Calculated properties

r2SCAN gives an extra tin atom in porous organosilicate glass (SiCOH) with a 2:3 methyl-to-Si ratio (total cell charge +2, mean over cells of the lowest-energy site) (remark: this method missed its lab check; the glass is a bond-switching model) a distance from Sn to its nearest atom of 2.32 Å.